First-principles data

K4CdAsP (I4mm) by DFT-r2SCAN → density 2.62 g/cm³, energy above competing phases 103 meV/atom, cohesive energy 1.94 eV/atom
Fe2MoO6 (I41md) by r²SCAN+U → density 5.21 g/cm³, energy above competing phases 67 meV/atom
orthorhombic ZnZrO3 (Pca21) by DFT-r2SCAN → density 5.90 g/cm³, energy above competing phases 26 meV/atom, cohesive energy 6.01 eV/atom
monoclinic ScGaSiO5 (P21/c) by DFT-r2SCAN → density 3.76 g/cm³, energy above competing phases 48 meV/atom, cohesive energy 6.19 eV/atom